Task: estimate the GGA-PBE result for TaZrCN [P3m1, trigonal] (under uniaxial strain of -2.4% in the [1-100] direction).
Answer: density of states within about 0.2 eV of the Fermi level 0.712 states/eV per atom, mean Fermi velocity 3.006 10⁵ m/s, energy relative to the unstrained cell 8.515 meV/atom and uniaxial stress, positive in tension -9.847 GPa

Task: estimate the GGA-PBEsol result for ordered PtNiGe0.5Si1.5 [Pm, monoclinic] (under uniaxial strain of +0.5% in the [010] direction).
Answer: density of states within about 0.2 eV of the Fermi level 0.240 states/eV per atom, energy relative to the unstrained cell 0.147 meV/atom and uniaxial stress, positive in tension 0.685 GPa